Calculated properties

| compound | space group | functional | interband ε2 (0.5 eV) | interband ε2 (0.75 eV) | interband ε2 (1 eV) | interband ε2 (1.25 eV) | interband ε2 (1.5 eV) | interband ε2 (2 eV) |
|---|---|---|---|---|---|---|---|---|
| AgAl3Ca | #63 | r2SCAN meta-GGA | 61 | 37 | 20 | 15 | 19 | 22 |